Computed values

Formula  Space group  Method  Result
In2(SO4)3·5H2O  P-1  r²SCAN+rVV10  C45 1.1 GPa; C46 0.7 GPa; C56 0.3 GPa
Al2MoTi2  C2/m  r²SCAN  3d-projected electron count per Ti site in the occupied bands 2.9; barycentre of the filled part of the Ti 3d band referenced to the Fermi energy -1.67 eV; 4d-projected electron count per Mo site in the occupied bands 5.5; barycentre of the filled part of the Mo 4d band referenced to the Fermi energy -2.22 eV; 3p-projected electron count per Al site in the occupied bands 2.4; barycentre of the filled part of the Al 3p band referenced to the Fermi energy -3.47 eV
Mn2O4V  P1  r²SCAN+U  hole mass 3° off the (010) normal 1.4 m₀; hole band mass in a direction inclined at 3° to [100] 12 m₀
CsOPaS2  P2_1/m  r²SCAN+rVV10  first-neighbor distance r(Pa–O) 1.86 Å; first-neighbor distance r(Pa–S) 2.69 Å; first-neighbor distance r(Cs–O) 2.96 Å
BPt6Sn2  C2/m  r²SCAN  calculated VBM–CBM gap 0.00 eV
Cu3Mn3O8  R-3m  r²SCAN+U  V/N 10.3 Å³/atom
Br4CoPd  C2/c  r²SCAN+U+rVV10  valence-band hole effective mass at an angle of 9° to the reciprocal axis c* 1.7 m₀; hole band mass in a direction inclined at 9° to [100] 8.3 m₀; hole mass along the b-axis 14 m₀
Co2Ni9Pd  P4/mmm  r²SCAN  d ln μ/d ln V of the magnetic moment μ 0.54; B 210 GPa